Calculated properties

| compound | system | method | remark | result |
|---|---|---|---|---|
| hydrogen-terminated silicon (110) with one Si-H bond per top-layer atom | etch step (*Si)Si(OH)3 + H2O(g) + H2O(g) → *SiH + H2O(g) + Si(OH)4(g) (H2O breaking the last Si-Si back bond, with a second H2O as the proton's relay; once the site has reacted with 2 H2O), simulation cell of 1.25 nm² | transition-state theory on r2SCAN+rVV10 | this method missed its lab check on barriers; a lower path may exist; in some methods the barrier is that of a needless saddle; the relay never takes the proton | log10 of the rate constant in s⁻¹ for reaction from the adsorbed state at 25 °C -9.6; log10 of the rate constant in s⁻¹ for reaction from the adsorbed state at 250 °C -0.3; log10 of the rate constant in s⁻¹ for reaction from the adsorbed state at 600 °C 4.6 |
| (101)-oriented alpha-cristobalite SiO2 with a silanol number of 4.9 OH/nm2 (all single silanols) | reaction O-H* + GeCl4 + H2O → O-GeCl3* + HCl + H2O (first ligand exchange), in-plane supercell area of 1.63 nm² | transition-state theory on HSE06-D3(BJ)//r2SCAN+rVV10 with a ωB97M-V cluster correction | r2SCAN+rVV10 missed its lab check on barriers; a higher saddle may lie on the way; a lower path may exist; the products lie above the transition state | log10 of the rate constant (s⁻¹) for reaction from the adsorbed state at 100 °C 2.2; log10 of the rate constant (s⁻¹) for reaction from the adsorbed state at 200 °C 4.1; log10 of the rate constant (s⁻¹) for reaction from the adsorbed state at 300 °C 5.3; log10 of the rate constant (s⁻¹) for reaction from the adsorbed state at 400 °C 6.2 |
| GaN(0001) with 75 % F coverage relative to top-layer Ga | ligand transfer F* + SiHCl(CH3)2 → Cl* + SiHF(CH3)2, which hands Cl to a top Ga atom (originally bonded to 3 N and 3 F), surface area of 1.40 nm² per cell | transition-state theory on HSE06-D3(BJ)//r2SCAN+rVV10 | r2SCAN+rVV10 missed its lab check on barriers; a barrierless path may exist; a higher saddle may lie on the way; the polar slab has an unscreened field; the products lie above the transition state | log10 of the rate constant (s⁻¹) from the adsorbed state at 150 °C 4.2; log10 of the rate constant (s⁻¹) from the adsorbed state at 250 °C 5.8; log10 of the rate constant (s⁻¹) from the adsorbed state at 350 °C 6.8 |
| clean TiN(100) | reaction TaCl5 → TaCl4* + Cl* (dissociative adsorption), A = 1.16 nm² per surface cell | transition-state theory on RPBE//r2SCAN+rVV10 | r2SCAN+rVV10 missed its lab check on barriers | log10 of the rate constant in s⁻¹ from the adsorbed state at 100 °C -1.3; log10 of the rate constant in s⁻¹ from the adsorbed state at 200 °C 1.7; log10 of the rate constant in s⁻¹ from the adsorbed state at 300 °C 3.6; log10 of the rate constant in s⁻¹ from the adsorbed state at 400 °C 5.0 |
| bare a-Al2O3 | ligand transfer O* + COCl2 → O-COCl* + Cl*, which hands Cl to a top Al atom (originally bonded to 3 O), surface area of 1.11 nm² per cell | transition-state theory on ωB97M-V//r2SCAN+rVV10 | not checked against measurements; a higher saddle may lie on the way; one patch of a glass that a learned potential made; the ligand ends on another atom; the saddle covers only a later part of the step | log10 of the rate constant (s⁻¹) from the adsorbed state at 150 °C 5.6; log10 of the rate constant (s⁻¹) from the adsorbed state at 250 °C 7.0; log10 of the rate constant (s⁻¹) from the adsorbed state at 350 °C 7.9 |
| clean GaN(10-10) but for one Si atom in the closest like top site not directly bonded to the site | reaction CH3* + H* → CH4(g) (recombinative desorption) at two bonded surface atoms (Ga-CH3 and N-H), A = 1.32 nm² per surface cell | transition-state theory on r2SCAN+rVV10 | this method missed its lab check on barriers | log10[k(700 °C)/s⁻¹] 1.5; log10[k(900 °C)/s⁻¹] 3.5; log10[k(1100 °C)/s⁻¹] 4.9 |
| diamond(111), with one H on each top C atom | etch step (*C)2CH2 → the surface without it + CH2(g) (CH2 leaving; once the site has reacted with 1 H2), 0.88 nm² cell | transition-state theory on HSE06-D3(BJ)//r2SCAN+rVV10 | r2SCAN+rVV10 missed its lab check on barriers; a spin crossing wasn't calculated; the path was followed in a higher electronic state | barrier-crossing rate constant at 25 °C, expressed as log10(k/s⁻¹) -57.0; barrier-crossing rate constant at 250 °C, expressed as log10(k/s⁻¹) -26.0; barrier-crossing rate constant at 600 °C, expressed as log10(k/s⁻¹) -9.3 |
| clean GaP (110) facet | reaction Te (adatom) + P (top layer) → Te (top layer) + P (adatom) (an adatom's exchange into the top layer), A = 1.25 nm² per surface cell | transition-state theory on r2SCAN+rVV10 | not checked against measurements | log10[k(400 °C)/s⁻¹] 4.9; log10[k(550 °C)/s⁻¹] 6.4; log10[k(700 °C)/s⁻¹] 7.4 |
| α-AlF3(01-12) + 1 AlF3 | ligand transfer F* + TiCl4 → Cl* + TiFCl3, which hands Cl to the added Al atom (originally bonded to 5 F; already with 2 Cl in place of as many F), surface area of 1.92 nm² per cell | transition-state theory on rev-vdW-DF2//r2SCAN+rVV10 | r2SCAN+rVV10 missed its lab check on barriers; a higher saddle may lie on the way; a lower path may exist; other bonds change too; the barrier may be largely the molecule's release from another site; the products lie above the transition state | log10 of the rate constant (s⁻¹) from the adsorbed state at 150 °C 4.9; log10 of the rate constant (s⁻¹) from the adsorbed state at 250 °C 6.5; log10 of the rate constant (s⁻¹) from the adsorbed state at 350 °C 7.6 |
| otherwise clean InN(10-10) | reaction NH2* + H* → NH* + H2(g) (elimination from an adsorbed fragment; the group's H leaves with the other site's H, and its N atom bonds to that site) at two bonded surface atoms (In-NH2 and N-H), 1.61 nm² cell | transition-state theory on r2SCAN+rVV10 | not checked against measurements; a higher saddle may lie on the way; the surface rearranged as it relaxed | log10[k(400 °C)/s⁻¹] -15.7; log10[k(550 °C)/s⁻¹] -10.5; log10[k(700 °C)/s⁻¹] -6.8 |
| otherwise H-covered Al0.5Ga0.5N(0001) | reaction CH3* + H* → CH4(g) (recombinative desorption) at two neighbouring top atoms (Ga-CH3 and Ga-H), H on three top atoms in four, 1.02 nm² cell | transition-state theory on HSE06-D3(BJ)//r2SCAN+rVV10 | r2SCAN+rVV10 missed its lab check on barriers; one random arrangement of the alloy | lg(k/s⁻¹) for passage through the transition state at 700 °C 0.2; lg(k/s⁻¹) for passage through the transition state at 900 °C 2.4; lg(k/s⁻¹) for passage through the transition state at 1100 °C 4.0 |
| clean Si(001)-2×1, strained by +3.0% in its plane | reaction Bi (second layer) + Si (top layer) → Bi (top layer) + Si (second layer) (direct exchange between the top two layers; the two bonded atoms swap places directly, with no adatom or vacancy to help), 2.51 nm² cell | transition-state theory on RPBE//r2SCAN+rVV10 | not checked against measurements; a bare dimer is flat rather than buckled in some state; its electronic state is in doubt; on this stretched face a flat dimer may be lower | log10(k/s⁻¹) from an intermediate at 400 °C 9.4; log10(k/s⁻¹) from an intermediate at 600 °C 10.3; log10(k/s⁻¹) from an intermediate at 800 °C 10.8; log10(k/s⁻¹) from an intermediate at 1000 °C 11.1 |
| β-Si3N4(0001) surface with 6.0 NH2/nm² and 6.0 NH/nm² | reaction N-H* + N-Ti(NMe2)3* → (N)2Ti(NMe2)2* + HNMe2 (later ligand exchange; following N-H* + Ti(NMe2)4 → N-Ti(NMe2)3* + HNMe2; the grafted Ti is bonded to one NH of the surface), in-plane supercell area of 1.50 nm² | transition-state theory on r2SCAN+rVV10 | this method missed its lab check on barriers; may be largely strain | lg(k/s⁻¹) for passage through the transition state at 100 °C -1.3; lg(k/s⁻¹) for passage through the transition state at 200 °C 1.7; lg(k/s⁻¹) for passage through the transition state at 300 °C 3.6; lg(k/s⁻¹) for passage through the transition state at 400 °C 5.0 |
| clean Si(001)-2×1 | reaction C (second layer) + Si (top layer) → C (top layer) + Si (second layer) (direct exchange between the top two layers; the two bonded atoms swap places directly, with no adatom or vacancy to help), 2.36 nm² cell | transition-state theory on RPBE//r2SCAN+rVV10 | not checked against measurements; a bare dimer is flat rather than buckled in some state; a structure isn't fully relaxed; its electronic state is in doubt; the reference surface relaxed to a lower form | log10[k(400 °C)/s⁻¹] -0.6; log10[k(600 °C)/s⁻¹] 2.6; log10[k(800 °C)/s⁻¹] 4.6; log10[k(1000 °C)/s⁻¹] 6.0 |
| otherwise chlorine-terminated Ge(001) 2x1 surface | reaction Br* + H* → HBr(g) (recombinative desorption) at the two atoms of one dimer (Ge-Br and Sn-H), A = 2.56 nm² per surface cell | transition-state theory on HSE06-D3(BJ)//r2SCAN+rVV10 | r2SCAN+rVV10 missed its lab check on barriers; the products lie above the transition state | log10[k(300 °C)/s⁻¹] 1.4; log10[k(400 °C)/s⁻¹] 3.1; log10[k(500 °C)/s⁻¹] 4.4 |
| clean GaAs (110) facet | reaction Te (adatom) + As (top layer) → Te (top layer) + As (adatom) (an adatom's exchange into the top layer), A = 1.35 nm² per surface cell | transition-state theory on r2SCAN+rVV10 | not checked against measurements | log10[k(400 °C)/s⁻¹] 7.0; log10[k(550 °C)/s⁻¹] 8.0; log10[k(700 °C)/s⁻¹] 8.8 |